Calculated properties

HSE06 hybrid DFT run on baddeleyite-type HfO2, H_i–O_i pair, charge 0, spin 1/2, about C1 symmetry, nucleus: Hf with 7 O at 2.04 to 2.24 Å, 4.32 Å from the atom with the most spin (remark: this charge is never the stable one; the isotropic part lacks core polarization) finished: isotropic component of the ¹⁷⁷Hf hyperfine tensor = 6.63 MHz, ¹⁷⁷Hf anisotropic hyperfine parameter b (A∥ = a + 2b) = 1.11 MHz